Computed values

With DD-r2SCAN + one-dimensional multiphonon theory with HSE06 coupling, we obtain for Rh on In's site in bixbyite In2O3 (Ia-3) (on the In site with 6 O neighbours at a mean 2.18 Å, net spin 1 μB at charge +1 and 0 μB at charge 0) (remark: the host also self-traps holes; such values missed their lab check badly, and real capture can be far faster) a direct NMP hole capture cross section, 300 K, charge state 0 of 6.5e-20 cm².
Calculations on bismuth substituting for indium in ZB indium monophosphide (μ_tot(q = +2) = 0 μB, μ_tot(q = +1) = 1 μB) with HSE06 + one-dimensional multiphonon theory (remark: other routes probably dominate; such values missed their lab check badly, and real capture can be far faster) yield a direct NMP hole capture cross section, 300 K, charge state +1 of 3.6e-19 cm², a direct NMP hole capture cross section, 150 K, charge state +1 of 1.7e-19 cm², a direct NMP hole capture cross section, 450 K, charge state +1 of 4.7e-19 cm², a direct multiphonon rate coefficient for hole capture at T = 300 K into the defect with initial charge q = +1 of 5.1e-12 cm³/s and a thermal activation energy of σp near 300 K, hole capture by the defect in charge state +1 of 0.02 eV.
Calculations on B on Ga's site next to Li on Ga's site in wurtzite GaN (P63mc) (net spin 1 μB at charge -1 and 0 μB at charge -2) with HISS + one-dimensional multiphonon theory with HSE06 coupling (remark: depends on where the coupling is taken; such values missed their lab check badly, and real capture can be far faster) yield an electron capture cross section by direct multiphonon emission at 300 K for the defect in charge state -1 of 1e-24 cm².
With HISS + one-dimensional multiphonon theory with HSE06 coupling, we obtain for Y on Ge's site in alpha-quartz GeO2 (P3121) (net spin 2 μB at charge +1 and 1 μB at charge 0) (remark: it has rearranged away from the named sites; the same atoms are lower as another defect; the spin is unsure; a real capture probably passes through an excited state; one vibration describes it poorly; from an extrapolated curve; near or past the s-wave limit, so it only shows fast capture; such values missed their lab check badly, and real capture can be far faster) a direct NMP hole capture cross section, 300 K, charge state 0 of 5e-15 cm².
With HSE06 + one-dimensional multiphonon theory, we obtain for oxygen substituting for nitrogen neighboring oxygen at an interstitial site in beta-trisilicon tetranitride (P63/m, no. 176) (at the N site with 3 Si neighbors (average distance 1.74 Å), spin moment 1 μB in the -2 charge state and 0 μB in the -3 charge state) (remark: one charge is never the lowest (negative U); one vibration describes it poorly; the repulsion is overstated; depends on where the coupling is taken; such values missed their lab check badly, and real capture can be far faster) an electron capture cross section by direct multiphonon emission at 300 K for the defect in charge state -2 of 4.7e-23 cm², an electron capture cross section by direct multiphonon emission at 450 K for the defect in charge state -2 of 3.8e-21 cm², a direct multiphonon electron capture coefficient at 300 K for the defect in charge state -2 of 6.4e-16 cm³/s and an apparent activation energy for thermally activated electron capture, from σn(T) near 300 K, capture at charge -2 of 0.32 eV.
With HSE06 + one-dimensional multiphonon theory, we obtain for tellurium substituting for arsenic neighboring a gallium vacancy defect in zinc-blende gallium monoarsenide (F-43m, no. 216) (μ_tot(q = 0) = 2 μB, μ_tot(q = -1) = 1 μB) (remark: from an extrapolated curve; such values missed their lab check badly, and real capture can be far faster) a direct NMP hole capture cross section, 300 K, charge state -1 of 6.8e-14 cm², a direct NMP hole capture cross section, 150 K, charge state -1 of 3.2e-14 cm², a direct NMP hole capture cross section, 450 K, charge state -1 of 8.5e-14 cm², a direct multiphonon rate coefficient for hole capture at T = 300 K into the defect with initial charge q = -1 of 1e-06 cm³/s and a thermal activation energy of σp near 300 K, hole capture by the defect in charge state -1 of 0.02 eV.
Calculations on silicon substituting for gallium neighboring a gallium vacancy defect in monoclinic indium gallium zinc oxide (P2/m, no. 10) (ordered cations, spin moment of 1 μB in the -1 charge state and 0 μB in the -2 charge state, with the -1 state in a metastable geometry) with HISS + one-dimensional multiphonon theory with HSE06 coupling (remark: one charge is never the lowest (negative U); such values missed their lab check badly, and real capture can be far faster) yield an electron capture cross section by direct multiphonon emission at 300 K for the defect in charge state -1 of 2.4e-18 cm².
With r2SCAN + one-dimensional multiphonon theory with HSE06 coupling, we obtain for gold substituting for gallium in CuAu-I ordered In0.5Ga0.5As (μ_tot(q = 0) = 0 μB, μ_tot(q = -1) = 1 μB) (remark: the spin is unsure; other routes probably dominate; depends on where the coupling is taken; such values missed their lab check badly, and real capture can be far faster) an electron capture cross section by direct multiphonon emission at 300 K for the defect in charge state 0 of 9.9e-19 cm².
Calculations on iridium substituting for titanium in tetragonal strontium titanium trioxide (I4/mcm, no. 140) (μ_tot(q = +2) = 3 μB, μ_tot(q = +1) = 2 μB) with HISS + one-dimensional multiphonon theory with HSE06 coupling (remark: depends on the cell's size; may include a distortion of the host itself; depends on where the coupling is taken; such values missed their lab check badly, and real capture can be far faster) yield a direct NMP hole capture cross section, 300 K, charge state +1 of 1.2e-17 cm².
With r2SCAN + one-dimensional multiphonon theory with HSE06 coupling, we obtain for bismuth substituting for boron in c-boron monoarsenide (μ_tot(q = +2) = 0 μB, μ_tot(q = +1) = 1 μB) (remark: other routes probably dominate; such values missed their lab check badly, and real capture can be far faster) a direct NMP hole capture cross section, 300 K, charge state +1 of 5.3e-23 cm².
With HSE06 + one-dimensional multiphonon theory, we obtain for Al on Si's site next to Al on Si's site in diamond cubic Si (Fd-3m) (net spin 1 μB at charge -1 and 0 μB at charge -2) (remark: the pair isn't bound at some charges; from an extrapolated curve; other routes probably dominate; such values missed their lab check badly, and real capture can be far faster) a direct NMP hole capture cross section, 300 K, charge state -2 of 3e-24 cm², a direct NMP hole capture cross section, 450 K, charge state -2 of 7.8e-23 cm², a direct multiphonon rate coefficient for hole capture at T = 300 K into the defect with initial charge q = -2 of 4.7e-17 cm³/s and a thermal activation energy of σp near 300 K, hole capture by the defect in charge state -2 of 0.19 eV.
Calculations on mercury substituting for aluminum in sapphire (aluminum(III) oxide) (μ_tot(q = +1) = 2 μB, μ_tot(q = 0) = 1 μB) with HSE06 + one-dimensional multiphonon theory (remark: such values missed their lab check badly, and real capture can be far faster) yield a direct NMP hole capture cross section, 300 K, charge state 0 of 2.7e-17 cm², a direct NMP hole capture cross section, 150 K, charge state 0 of 2.9e-17 cm², a direct NMP hole capture cross section, 450 K, charge state 0 of 3.1e-17 cm², a direct multiphonon rate coefficient for hole capture at T = 300 K into the defect with initial charge q = 0 of 2.2e-10 cm³/s and a thermal activation energy of σp near 300 K, hole capture by the defect in charge state 0 of 0.00 eV.
With r2SCAN + one-dimensional multiphonon theory with HSE06 coupling, we obtain for bismuth substituting for gallium in β-gallium sesquioxide (C2/m, no. 12) (at the Ga site with 6 O neighbors (average distance 2.00 Å), spin moment 0 μB in the +2 charge state and 1 μB in the +1 charge state) (remark: from an extrapolated curve; such values missed their lab check badly, and real capture can be far faster) an electron capture cross section by direct multiphonon emission at 300 K for the defect in charge state +2 of 5.5e-14 cm².
With HISS + one-dimensional multiphonon theory with HSE06 coupling, we obtain for carbon substituting for oxygen neighboring copper at an interstitial site in alpha-quartz silicon(IV) oxide (net magnetization 1 μB (q = -2), 0 μB (q = -3), metastable geometry for q = -3) (remark: one charge is never the lowest (negative U); an unsure charge correction; the repulsion is overstated; such values missed their lab check badly, and real capture can be far faster) an electron capture cross section by direct multiphonon emission at 300 K for the defect in charge state -2 of 7.9e-24 cm².
With HSE06 + one-dimensional multiphonon theory, we obtain for a vacancy of La in rhombohedral LaAlO3 (R-3c) (net spin 5 μB at charge +2 and 4 μB at charge +1) (remark: a real capture probably passes through an excited state; from an extrapolated curve; such values missed their lab check badly, and real capture can be far faster) a direct NMP hole capture cross section, 300 K, charge state +1 of 3.8e-19 cm², a direct NMP hole capture cross section, 150 K, charge state +1 of 6.7e-21 cm², a direct NMP hole capture cross section, 450 K, charge state +1 of 2.3e-18 cm², a direct multiphonon rate coefficient for hole capture at T = 300 K into the defect with initial charge q = +1 of 2.7e-12 cm³/s and a thermal activation energy of σp near 300 K, hole capture by the defect in charge state +1 of 0.13 eV.
With HISS + one-dimensional multiphonon theory with HSE06 coupling, we obtain for nitrogen at an interstitial site in baddeleyite (zirconium(IV) oxide) (net magnetization 1 μB (q = 0), 0 μB (q = -1), metastable geometry for q = 0) (remark: one charge is never the lowest (negative U); the host also self-traps holes; other routes probably dominate; depends on where the coupling is taken; such values missed their lab check badly, and real capture can be far faster) a direct NMP hole capture cross section, 300 K, charge state -1 of 5.4e-18 cm².
Calculations on Ca on Hf's site next to interstitial H in monoclinic HfO2 (P21/c) (net spin 1 μB at charge -2 and 0 μB at charge -3, in a metastable form at charge -2) with DD-r2SCAN + one-dimensional multiphonon theory with HSE06 coupling (remark: one charge is never the lowest (negative U); the pair isn't bound at some charges; the host also self-traps holes; other routes probably dominate; depends on where the coupling is taken; such values missed their lab check badly, and real capture can be far faster) yield a direct NMP hole capture cross section, 300 K, charge state -3 of 2.6e-19 cm².
With r2SCAN + one-dimensional multiphonon theory with HSE06 coupling, we obtain for chlorine substituting for carbon neighboring a silicon vacancy defect in 4H-carborundum (P63mc, no. 186) (hk configuration, C(h) and Si(k) sites, total magnetic moment 1 μ_B for q = 0 and 0 μ_B for q = -1) (remark: other routes probably dominate; such values missed their lab check badly, and real capture can be far faster) an electron capture cross section by direct multiphonon emission at 300 K for the defect in charge state 0 of 4.1e-18 cm².
Calculations on Sb on Y's site in cubic Y2O3 (Ia-3) (on the Y site with 6 O neighbours at a mean 2.28 Å, net spin 0 μB at charge 0 and 1 μB at charge -1, in a metastable form at charge -1) with HISS + one-dimensional multiphonon theory with HSE06 coupling (remark: one charge is never the lowest (negative U); the carrier changes its orbital on the way; from an extrapolated curve; other routes probably dominate; such values missed their lab check badly, and real capture can be far faster) yield an electron capture cross section by direct multiphonon emission at 300 K for the defect in charge state 0 of 6.5e-20 cm².
With r2SCAN + one-dimensional multiphonon theory with HSE06 coupling, we obtain for technetium substituting for tin in cassiterite (tin(IV) oxide) (μ_tot(q = +2) = 1 μB, μ_tot(q = +1) = 2 μB) (remark: such values missed their lab check badly, and real capture can be far faster) a direct NMP hole capture cross section, 300 K, charge state +1 of 1.9e-19 cm².
Calculations on phosphorus substituting for oxygen in zincite (zinc monoxide) (μ_tot(q = +4) = 1 μB, μ_tot(q = +3) = 0 μB) with HSE06 + one-dimensional multiphonon theory (remark: it has rearranged away from the named sites; one charge is never the lowest (negative U); the same atoms are lower as another defect; an unsure charge correction; one vibration describes it poorly; the repulsion is overstated; such values missed their lab check badly, and real capture can be far faster) yield a direct NMP hole capture cross section, 300 K, charge state +3 of 5e-23 cm², a direct NMP hole capture cross section, 450 K, charge state +3 of 5e-22 cm², a direct multiphonon rate coefficient for hole capture at T = 300 K into the defect with initial charge q = +3 of 4.5e-16 cm³/s and a thermal activation energy of σp near 300 K, hole capture by the defect in charge state +3 of 0.16 eV.
With DD-r2SCAN + one-dimensional multiphonon theory with HSE06 coupling, we obtain for manganese substituting for magnesium in cubic magnesium monoxide (Fm-3m, no. 225) (μ_tot(q = +2) = 3 μB, μ_tot(q = +1) = 4 μB) (remark: other routes probably dominate; such values missed their lab check badly, and real capture can be far faster) a direct NMP hole capture cross section, 300 K, charge state +1 of 2.9e-23 cm².
Calculations on fluorine substituting for oxygen in hafnon (hafnium(IV) silicate) (μ_tot(q = 0) = 1 μB, μ_tot(q = -1) = 0 μB) with r2SCAN + one-dimensional multiphonon theory with HSE06 coupling (remark: one charge is never the lowest (negative U); other routes probably dominate; such values missed their lab check badly, and real capture can be far faster) yield a direct NMP hole capture cross section, 300 K, charge state -1 of 7.3e-24 cm².
Calculations on nitrogen substituting for oxygen in hexagonal lanthanum sesquioxide (net magnetization 0 μB (q = +7), 1 μB (q = +6), metastable geometry for q = +6) with r2SCAN + one-dimensional multiphonon theory with HSE06 coupling (remark: it has rearranged away from the named sites; one charge is never the lowest (negative U); an unsure charge correction; the carrier changes its orbital on the way; from an extrapolated curve; other routes probably dominate; such values missed their lab check badly, and real capture can be far faster) yield an electron capture cross section by direct multiphonon emission at 300 K for the defect in charge state +7 of 3.1e-15 cm².
Calculations on scandium substituting for hafnium in ordered Hf0.5Zr0.5O2 (Pc, no. 7) (μ_tot(q = +1) = 2 μB, μ_tot(q = 0) = 1 μB) with r2SCAN + one-dimensional multiphonon theory with HSE06 coupling (remark: the same atoms are lower as another defect; one charge would lose its carrier to a band; the host also self-traps holes; from an extrapolated curve; such values missed their lab check badly, and real capture can be far faster) yield a direct NMP hole capture cross section, 300 K, charge state 0 of 1.3e-18 cm².
Calculations on Au on Si's site in zinc-blende SiGe (F-43m) (an ordered alloy, net spin 1 μB at charge 0 and 0 μB at charge -1) with HISS + one-dimensional multiphonon theory with HSE06 coupling (remark: the spin is unsure; a lower electronic state was found; from an extrapolated curve; other routes probably dominate; such values missed their lab check badly, and real capture can be far faster) yield a direct NMP hole capture cross section, 300 K, charge state -1 of 6.3e-18 cm².
With r2SCAN + one-dimensional multiphonon theory with HSE06 coupling, we obtain for Hg on Ti's site in rutile TiO2 (P42/mnm) (net spin 1 μB at charge +1 and 0 μB at charge 0) (remark: one charge is never the lowest (negative U); depends on the cell's size; the host also self-traps holes; other routes probably dominate; such values missed their lab check badly, and real capture can be far faster) a direct NMP hole capture cross section, 300 K, charge state 0 of 3.8e-19 cm².
Calculations on titanium substituting for aluminum in w-aluminium nitride (μ_tot(q = 0) = 1 μB, μ_tot(q = -1) = 2 μB) with r2SCAN + one-dimensional multiphonon theory with HSE06 coupling (remark: such values missed their lab check badly, and real capture can be far faster) yield an electron capture cross section by direct multiphonon emission at 300 K for the defect in charge state 0 of 1e-16 cm².
Calculations on a zirconium vacancy defect in zircon (ZrSiO4) (net magnetization 0 μB (q = 0), 1 μB (q = -1), metastable geometry for q = -1) with DD-r2SCAN + one-dimensional multiphonon theory with HSE06 coupling (remark: a lower electronic state was found; one charge is never the lowest (negative U); the carrier changes its orbital on the way; near or past the s-wave limit, so it only shows fast capture; such values missed their lab check badly, and real capture can be far faster) yield a direct NMP hole capture cross section, 300 K, charge state -1 of 2.2e-13 cm².
Calculations on vanadium substituting for gallium in cubic gallium(III) antimonide (μ_tot(q = 0) = 2 μB, μ_tot(q = -1) = 3 μB) with HISS + one-dimensional multiphonon theory with HSE06 coupling (remark: other routes probably dominate; such values missed their lab check badly, and real capture can be far faster) yield a direct NMP hole capture cross section, 300 K, charge state -1 of 7.3e-16 cm².
Calculations on an oxygen vacancy defect in bromellite (beryllium monoxide) (μ_tot(q = 0) = 0 μB, μ_tot(q = -1) = 1 μB) with r2SCAN + one-dimensional multiphonon theory with HSE06 coupling (remark: one charge is never the lowest (negative U); from an extrapolated curve; such values missed their lab check badly, and real capture can be far faster) yield an electron capture cross section by direct multiphonon emission at 300 K for the defect in charge state 0 of 2e-17 cm².